Computed values

[r2SCAN+rVV10] olivine FePO4 in Pnma: formation energy per atom = -2.1 eV atom⁻¹; vs observed: formation enthalpy = -299.6 kcal/mol (heterosite)
[HSEsol] Cs2MgSe2 in Ibam: formation energy per atom = -1.4 eV atom⁻¹
[r2SCAN+rVV10] KVMoO6 in P2_1: formation energy per atom = -2.4 eV atom⁻¹
[r2SCAN+rVV10] Cs4I3Cl in P4/mmm: formation energy per atom = -1.9 eV atom⁻¹
[r²SCAN] Ta2Ir in P6_3/mmc: formation energy per atom = -0.3 eV atom⁻¹
[PBE] TlLu2SCl5 in P2/c, non-spin-polarized: formation energy per atom = -2.0 eV atom⁻¹
[PBE] CaMoSiN4 in I-4: formation energy per atom = -0.8 eV atom⁻¹
[r²SCAN] Sr3La6Co2N9 in I4/mmm: formation energy per atom = -1.2 eV atom⁻¹
[PBE] Cr3Se4 in C2/m: formation energy per atom = -0.5 eV atom⁻¹
[r2SCAN+rVV10] Na4Be3Si3As2 in Pmm2: formation energy per atom = -0.3 eV atom⁻¹
[r²SCAN] NaBiSI2 in Cmcm: formation energy per atom = -0.8 eV atom⁻¹
[r2SCAN+rVV10] tetragonal CoSe in P4/nmm: formation energy per atom = -0.2 eV atom⁻¹; vs observed: CoSe (P63/mmc): formation enthalpy = -14.6 kcal/mol, or -0.317 eV/atom (298 K)